Simulation summary

Calculations on BaSr2IrO6 in P21/c with DFT-r2SCAN yield a heat of formation of -2.2 eV per atom. With DFT-r2SCAN, we obtain for Nb5Ge2As in I4/mcm a heat of formation of -0.6 eV per atom. Calculations on TiTeS in C2/m with r2SCAN+rVV10 yield a heat of formation of -1.2 eV per atom. Calculations on ordered AgGa0.5Al0.5 in No. 25 with DFT-r2SCAN yield a heat of formation of 0.0 eV per atom. Calculations on Ag1 Cl6 Sc1 Tl1 in No. 5 with r2SCAN+rVV10 yield a heat of formation of -1.6 eV per atom. Calculations on AuSbSe in Pc with r2SCAN+rVV10 yield a heat of formation of -0.1 eV per atom. With DFT-r2SCAN, we obtain for metanatrolite (Na2Al2Si3O10) in C2 a heat of formation of -2.9 eV per atom. Experiment gives Na2Al2Si3O10 (phase not stated) a formation enthalpy of -1242 kcal/mol (298 K). Calculations on As1 Pt2 in No. 194 with DFT-r2SCAN yield a heat of formation of -0.3 eV per atom. With r2SCAN+U, we obtain for Ba2 Fe1 O6 Pt1 in No. 166 a heat of formation of -2.0 eV per atom. With r2SCAN+U+rVV10, we obtain for TlCoSbCl6 in P312 a heat of formation of -1.0 eV per atom. Calculations on Ra2Pt3O8 in C2/m with DFT-r2SCAN yield a heat of formation of -1.4 eV per atom. With DFT-r2SCAN, we obtain for Rh1 Sc1 Zn1 in No. 189 a heat of formation of -0.7 eV per atom. Calculations on At1 Bi1 Cl2 in No. 12 with r2SCAN+rVV10 yield a heat of formation of -0.9 eV per atom. Calculations on C4 Cl2 N4 O4 in No. 14 with r2SCAN+rVV10 yield a heat of formation of 0.1 eV per atom. Calculations on Ni3 Ti2 Zn1 in No. 164 with DFT-r2SCAN yield a heat of formation of -0.4 eV per atom. With DFT-r2SCAN, we obtain for C2 Gd1 Ni1 in No. 38 a heat of formation of -0.4 eV per atom. With DFT-r2SCAN, we obtain for Ac2 O7 Pb2 in No. 227 a heat of formation of -2.3 eV per atom. Calculations on Bi2 Sc1 Te6 Tl3 in No. 12 with r2SCAN+rVV10 yield a heat of formation of -0.6 eV per atom. With r2SCAN+rVV10, we obtain for K2 Mo1 O1 S3 in No. 62 a heat of formation of -1.4 eV per atom. Calculations on Fe2 Rh5 Sn1 in No. 55 with DFT-r2SCAN yield a heat of formation of -0.2 eV per atom. With DFT-r2SCAN, we obtain for Ga2 Mg4 Y1 in No. 65 a heat of formation of -0.3 eV per atom. With DFT-r2SCAN, we obtain for O8 Os1 Ra1 Sr2 in No. 10 a heat of formation of -2.1 eV per atom. With DFT-r2SCAN, we obtain for Ni1 Rh6 Zn1 in No. 12 a heat of formation of -0.1 eV per atom. With r2SCAN+rVV10, we obtain for K3LiZr2Te6 in C2/m a heat of formation of -1.2 eV per atom. Calculations on Ag6Te2Se in C2/c with r2SCAN+rVV10 yield a heat of formation of 0.0 eV per atom. With r2SCAN+rVV10, we obtain for Rb2Cu2PdBr6 in C2/m a heat of formation of -1.0 eV per atom. With DFT-r2SCAN, we obtain for Co1 V1 Zr1 in No. 38 a heat of formation of -0.2 eV per atom. Calculations on Ba2Rh2Ir3B4 in Fmmm with DFT-r2SCAN yield a heat of formation of -0.6 eV per atom. Calculations on Cl2 O2 Pb4 S1 in No. 12 with r2SCAN+rVV10 yield a heat of formation of -1.2 eV per atom. Calculations on Cd2 Cl6 Pb1 in No. 162 with r2SCAN+rVV10 yield a heat of formation of -1.4 eV per atom. With DFT-r2SCAN, we obtain for F5 Na1 Nb1 O1 Rb2 in No. 107 a heat of formation of -3.1 eV per atom. With r2SCAN+rVV10, we obtain for C9H16N3O5P in No. 2 a heat of formation of -0.5 eV per atom.